r²SCAN run on cubic OsAl in Pm-3m, bound Br–vacancy pair, with the vacancy on the Al site,, bromine with 8 Os and 6 Al in its coordination shell finished: vibrational energy ħω of Br in the fixed host (lowest of three modes) = 15 meV, vibrational energy ħω of Br in the fixed host (middle of three modes) = 15 meV, vibrational energy ħω of Br in the fixed host (highest of three modes) = 15 meV